Computed values

| Formula | Symmetry | System | Method | Volume [Å³ per atom] |
|---|---|---|---|---|
| Ge2TeS3 | C2, No. 5 | uniaxial [010] strain of -1% | revTPSS | 25.1 |
| TaFeNi2 | P4/mmm | - | BEEF-vdW | 12.5 |